Calculated properties

Task: estimate the rev-vdW-DF2 result for an adlayer of CHC on the Si-terminated (011) surface of MnP-type RhSi (lattice parameters b < a < c) (lateral cell area: 1.58 nm²) (remark: the surface itself rearranges).
Answer: φ (coverage 6.3 nm⁻²) 4.22 eV, average QTAIM (Bader) charge per adsorbate at 6.3 nm⁻² -0.99 e, φ (coverage 10.7 nm⁻²) 3.77 eV and average QTAIM (Bader) charge per adsorbate at 10.7 nm⁻² -0.93 e

Q: What does r²SCAN ΔSCF give for an O atom (of a hydroxyl; neighbours Ga at 1.93 Å (which has 4 O), Zn at 2.00 Å (4 O), Ga at 2.29 Å (5 O); H at 0.968 Å; 0.97 Å from the defect) at interstitial H (charge +1; as a hydroxyl; nearest metals Ga at 2.5 Å, Zn at 2.5 Å, Ga at 2.7 Å, Ga at 3.4 Å and In at 3.4 Å) in a-InGaZnO4 model prepared by cooling at 270 K/ps (remark: a learned potential made the glass; without the cell's charged background, about 0.2 eV higher per unit of positive charge)?
A: The O 1s binding energy relative to the average for oxygen in the defect-free film is 2.48 eV.

Task: estimate the r²SCAN+rVV10 result for SiF4 on clean Cu(111) (coverage 1.14 × 10¹⁴ cm⁻², molecular state).
Answer: closest nonbonded contact between adsorbate F and surface Cu 3.03 Å and largest-magnitude change in Si-F bond length on adsorption (signed) 0.003 Å

Task: estimate the GGA-PBEsol result for phosphorus substituted for nickel at the coincidence interface of NiAl(110) and oxygen-terminated alpha-quartz SiO2(0001) (solute coverage 1 atom per 1.74 nm², 15:8 coincidence cell, 30° rotation, SiO2 strained 2.9% and 0.8%) (remark: not checked against measurements; an idealized interface, with no sites tried inside the SiO2; the partner has distorted).
Answer: E_seg at the most stable segregation site, relative to a substitutional site in bulk NiAl (negative if bound) -3.48 eV

Task: estimate the TASK on r²SCAN geometries result for 4H-SiC:B (P63mc, [B] = 3.0×10²¹ cm⁻³, 6.25% of C sites) (dopants: neutral and periodic, site: quasi-cubic, neighbors: 4 Si, lattice: undoped r2SCAN, site symmetry: 3m, SOC: off) (remark: not checked against measurements; another form is close in energy, and other methods may prefer it; its carriers are neither clearly free nor bound).
Answer: doping-induced shift of the lowest level of the split conduction band edge (minority spin) 0.034 eV, spectral weight w of the lowest-lying sublevel of the minority-spin conduction-band edge 57 %, doping-induced energy shift of the second-lowest CBM sublevel, minority spin 0.367 eV and host CBM character of the second-lowest CBM-derived minority-spin level 34 %

Q: What does r²SCAN + T-matrix and Boltzmann transport give for the B_N defect in wurtzite AlN (1×10²⁰ cm⁻³ defects in the +4 charge state, B displaced on relaxation into an interstitial–vacancy-like pair, without phonon–carrier scattering) (remark: this method missed its lab check on dopants that give free carriers; the defect's scattering is probably a little low)?
A: The mean phonon-defect scattering rate τ⁻¹ at 2 THz from the force-constant perturbation V_K alone is 1.7 ns⁻¹, the mean phonon-defect scattering rate τ⁻¹ at 3 THz from the force-constant perturbation V_K alone is 11 ns⁻¹, the mean phonon-defect scattering rate τ⁻¹ at 4 THz from the force-constant perturbation V_K alone is 91 ns⁻¹, the mean phonon-defect scattering rate τ⁻¹ at 6 THz from the force-constant perturbation V_K alone is 270 ns⁻¹, the mean phonon-defect scattering rate τ⁻¹ at 8 THz from the force-constant perturbation V_K alone is 260 ns⁻¹ and the mean phonon-defect scattering rate τ⁻¹ at 12 THz from the force-constant perturbation V_K alone is 250 ns⁻¹.

Q: What does PBEsol ΔSCF on r²SCAN+rVV10 geometries give for an N atom (bonded to 2 C) of intact adsorbed 1,2,4-triazole on Ru(0001) surface with a monolayer of hydrogen adsorbed at fcc hollow sites (adsorbed at a surface density of 0.99 × 10¹⁴ per cm²) (remark: not checked against measurements; a charge-transfer final state, so the main line may lie higher)?
A: The core-level N 1s binding-energy shift (relative to N bonded to 2 C in gaseous triazole, after adding the adsorbate-free surface's work function) is -0.99 eV.

Q: What does PBEsol on r²SCAN geometries give for Ni diffusing by the vacancy mechanism in TiC [#225] (on the C sublattice, in a pair with one C vacancy) (remark: the same calculation in r2SCAN missed its lab check)?
A: The E_a for diffusion at constant c_v is 2.08 eV.

Q: What does HISS give for interstitial Au in β-Si3N4 [P63/m] (net spin 1 μB at charge 0 and 0 μB at charge -1)?
A: The configuration-coordinate difference ΔQ between the q = 0 and q = -1 equilibrium geometries is 1.23 amu^½ Å and the maximum atomic displacement between charge states 0 and -1 is 0.11 Å.

Q: What does rev-vdW-DF2//r²SCAN+rVV10 give for the etch reaction MgCl2(s) + PEt3(g) → MgCl2(PEt3)(g) of MgCl2(s) [R-3m] (remark: only r2SCAN+rVV10 has a lab check's verdict)?
A: The overall reaction energy per removed atom is 1.25 eV.

Q: What does PBE0-D3(BJ) give for the gas-phase reaction GaBr2 → GaBr + Br?
A: The d_reactant(Ga-Br), leaving ligand is 2.308 Å, the total Mayer-Wiberg bond order to the leaving ligand is 1.10, the relaxed bond force constant k_relaxed for the bond that dissociates is 168 N/m, the Bader charge of the leaving ligand in the reactant is -0.48 e and the electronic dissociation energy to unrelaxed fragments is 177 kJ/mol.

Q: What does transition-state theory on rev-vdW-DF2//r²SCAN+rVV10 (no better than guessing on published processes) give for the initial uptake of MoCl5 after the inhibitor trimethoxy(phenyl)silane (100 Pa; a full layer wherever it stays) on bare Mo(110) vs. amorphous Si3N4 (4.3 nm⁻² NH2, 4.3 nm⁻² NH) (P_prec = 10 Pa) (remark: this method missed its lab check on sticking probabilities; first steps on ideal surfaces, not a film's selectivity; one patch of a glass that a learned potential made; the limits are for a further step that takes 1 s or no time; the slab has a lower form; this approach missed its lab check on selectivity; uptake on Mo(110) may be too high; uptake on Si3N4 may be too high)?
A: The lower limit of log10 of the uptake-rate ratio Mo(110)/Si3N4 at 550 °C is 0.4 and the upper limit of the log10 uptake-rate ratio Mo(110)/Si3N4 at 550 °C is 1.4.

Task: estimate the transition-state theory on ωB97M-V//r²SCAN+rVV10 result for the reaction Si2H6(g) + H* → Si2H5* + H2(g) (exchange with a surface group; the molecule's Si atom gives one of its own H atoms to the leaving group, and takes the surface's) at a surface Si atom that is rebonded to a step on hydrogen-terminated Si(001)-2×1 surface with SB steps in the rebonded configuration (lateral cell area of 4.73 nm²) (remark: not checked against measurements).
Answer: log10 of the rate in s⁻¹ per unoccupied site for gas-phase reactant at 1 Torr crossing the barrier at 400 °C -9.8, log10 of the rate in s⁻¹ per unoccupied site for gas-phase reactant at 1 Torr crossing the barrier at 600 °C -6.6, log10 of the rate in s⁻¹ per unoccupied site for gas-phase reactant at 1 Torr crossing the barrier at 800 °C -4.6, log10 of the rate in s⁻¹ per unoccupied site for gas-phase reactant at 1 Torr crossing the barrier at 1000 °C -3.2, log10 of the rate constant in s⁻¹ from the adsorbed state at 400 °C -3.0 and log10 of the rate constant in s⁻¹ from the adsorbed state at 600 °C 0.9

Q: What does PBEsol ΔSCF on r²SCAN geometries give for an O atom (bonded to 1 Ti at 1.95 Å and 2 Hf at 2.13 to 2.17 Å; 1.6 Å from the defect's centre; 1.9 Å into the monoclinic HfO2(010) from the electrode's outer plane) at an O vacancy (2.1 Å into the monoclinic HfO2(010) from the electrode's outer plane) in a stack of monoclinic HfO2(010) between TiN(001) electrodes with 7.5 more O per nm² (remark: atoms' shifts narrowly missed their lab check; one small model of the interface; includes a wider rearrangement of the stack)?
A: The O 1s BE shift vs. the same atom without the defect is 0.26 eV, the initial-state contribution to the O 1s core-level shift relative to the same atom without the defect is 0.16 eV and the O 1s ΔBE, final-state part (with defect minus without, same atom) is 0.10 eV.

Task: estimate the r²SCAN result for tetragonal Hf0.5Zr0.5O2:Lu,Ta (P42/nmc, 12.5% Lu and 12.5% Ta relative to all cations) (stress-free, Hf12Zr12Lu4Ta4O64 SQS supercell, one configuration) (remark: the same calculation in r2SCAN+rVV10 missed its lab check).
Answer: average clamped static dielectric constant 46.5, smallest principal component of the clamped static dielectric tensor 21.3, intermediate principal low-frequency dielectric constant at constant strain, ionic plus electronic 48.3 and largest principal static ε_r at constant strain 69.7

Task: estimate the DD-RSH-CAM result for P on S's site in 1T-HfS2 [P-3m1] (remark: this method missed its lab check on levels).
Answer: ZPL (e⁻ capture at q = 0) 1.37 eV